Calculated properties

Calculations on A15 niobium stannide (Pm-3n) (-2% uniaxial deformation along [111]) with r2SCAN (remark: without LO-TO splitting) yield a highest phonon wavenumber at q = 0 (without LO–TO splitting) of 209 cm⁻¹.

With HSE06+D3(BJ), we obtain for ThSe<sub>2</sub>Cl<sub>2</sub> (C2/m) (under biaxial strain of +3% in the (001) plane, other dimensions fixed) (remark: without LO-TO splitting) a highest phonon wavenumber at q = 0 (without LO–TO splitting) of 302 cm⁻¹.